[PBEsol] Nb_4/θ-TaN(0001)-Ta (clean surface, Ta-terminated), lowest in energy among the flat-lying isomers: shortest Nb-Nb bond length in the cluster = 2.38 angstrom, shortest bond length to surface Ta = 2.68 angstrom, sum of the Bader charges of the cluster atoms = -0.15 e, total Hirshfeld spin moment of the cluster = 0.0 μ_B, metal–support adhesion energy of the whole cluster, with the free cluster held in its adsorbed shape (positive if bound) = 16.13 eV
[r2SCAN+rVV10] 6-atom niobium cluster on the (110) surface of tantalum, lowest in energy among the flat-lying isomers: shortest Nb-Nb bond length in the cluster = 2.69 angstrom, shortest bond length to surface Ta = 2.58 angstrom, sum of the Bader charges of the cluster atoms = -0.44 e, total Hirshfeld spin moment of the cluster = 0.5 μ_B, metal–support adhesion energy of the whole cluster, with the free cluster held in its adsorbed shape (positive if bound) = 24.28 eV